Calculated properties

| compound | symmetry | system | method | remark | E_surf [J/m^2] |
|---|---|---|---|---|---|
| Ag2Ni3Sn2 | Cm | (010) surface, 4.0 Å film | PBEsol | - | 1.21 |
| TaWGeSi3 | Amm2 | (010) slab, 9.2 Å film | PBE | doubtful: it includes the strain energy of another functional's geometry | 2.13 |
| GaBSb2 | R3m | (11-20) slab, 6.1 Å film | PBE | - | 0.34 |
| ZrTaIr2Si2 | Pmn2_1 | (100) slab, 7.8 Å film | MACE-MPA-0 (machine-learned potential) | - | 2.58 |
| face-centered cubic actinium | - | (110) slab, 5.9 Å film | PBEsol | - | 0.82 |
| Cd2P3I | C2/c | (001) surface, 11.1 Å film | MACE-MPA-0+D3(BJ) (machine-learned potential) | - | 0.74 |
| RuCoSi2 | P2_1 | (100) slab, 4.6 Å film | PBEsol | - | 2.77 |
| MgC2 (magnesium dicarbide) | I4/mmm | (001) slab, 11.3 Å film | PET-OMAD-S (machine-learned potential) | - | 1.06 |
| ordered In0.5Ga0.5N | R-3m | (11-20) slab, 9.4 Å film | optB88-vdW | doubtful: it includes the strain energy of another functional's geometry | 1.40 |
| Cd2AsCl | P3m1 | (11-20) slab, 6.6 Å film | WC | doubtful: it includes the strain energy of another functional's geometry | 0.19 |
| anosovite-type tritantalum pentanitride | - | (001) slab, 15.5 Å film | PBE | - | 1.63 |
| zinc-blende GaN | F-43m | (110) surface, 6.4 Å film | PBE | doubtful: it includes the strain energy of another functional's geometry | 1.88 |
| MgCd2ZnS4 | P3m1 | (11-20) surface, 10.0 Å film | MACE-MPA-0 (machine-learned potential) | - | 0.33 |
| alpha-quartz GeO2 | P3221 | (0001) surface, 5.7 Å film | rigid-ion Morse (force field) | - | 2.29 |
| TiMoAlC | P-3m1 | (11-20) slab, 7.6 Å film | r2SCAN | doubtful: it includes the strain energy of another functional's geometry | 2.67 |
| Bi2O2Se | I4/mmm | (101) surface, 11.2 Å film | MACE-MPA-0 (machine-learned potential) | - | 0.37 |